First-principles data

When Hf3ZrO8 (space group Pmm2, orthorhombic) is calculated with PBEsol0 (remark: doubtful: it includes the strain energy of another functional's geometry), the energy relative to the I-42m ordering is -0.075 meV/atom.